Computed values

According to PET-OMAD-S (machine-learned potential), orthorhombic Pd₃Pt in Cmmm, #65 has a ΔE relative to Pm3̄m of -2.22 meV per atom.
At the LDA level, trigonal Sn₂Ta₂S₇Se in P3m1, #156 ([112̄0] axis strained uniaxially by +1.5%) shows a DOS near EF (about ±0.4 eV) of 0.325 states/eV per atom.
According to r2SCAN, tetragonal Sr₂CsSbO in P4/mmm, #123 has a volume of 31 Å3/atom.
According to HSE06+BSE, monoclinic VNbCa₃O₈ in Cm, #8 has a ground-state direct-exciton binding energy of 2.039 eV, a lowest bright exciton energy of 3.789 eV and an index of refraction n at a wavelength of 589 nm accounting for electron-hole attraction of 1.990.
At the PBEsol level, trigonal Ag₂Ni₃Mg in P3̄m1, #164 shows a bulk modulus of 141 GPa.
According to SevenNet-0 (machine-learned potential), orthorhombic La₃As₂S in Immm, #71 has an arithmetic mean of the Voigt and Reuss shear moduli of 27.32 GPa, a Young's modulus E in the Hill approximation of 72.33 GPa, a polycrystalline Poisson's ratio ν (Hill average) of 0.324, a speed of sound (longitudinal, polycrystalline) of 4.218 km/s, an isotropic aggregate VS of 2.153 km/s and a Debye temperature ΘD from the average sound velocity of 236.2 K.
According to PBEsol, Ti5Cu3 in P4/mmm has a C33 of 169.7 GPa, a C44 of 85.08 GPa, a polycrystalline Poisson's ratio ν (Hill average) of 0.332, a speed of sound (longitudinal, polycrystalline) of 5.815 km/s, an isotropic aggregate VS of 2.915 km/s and a Debye temperature ΘD from the average sound velocity of 398.3 K.
According to r2SCAN, Zn5S3Te2 in C2 has a hole conductivity effective mass (directional harmonic mean) of 0.380 m₀ and a maximum phonon frequency at Γ (simulation cell) of 309.4 cm^-1.